Computed values

At the r²SCAN+rVV10 level, a free-standing (101) film of 6 cation layers cut from tetragonal (P42/nmc) Hf0.5Zr0.5O2 (indexed on a 3.6 × 3.6 × 5.2 Å cell, Hf and Zr in alternate planes, with 2 H2O taken up on each face per 45 Å² cell) (remark: not checked against measurements) shows a polar displacement of the cations relative to the anions in the film's middle (in-plane magnitude) of 0.025 Å and a polar displacement of the cations relative to the anions in the film's middle (out-of-plane magnitude) of 0.001 Å.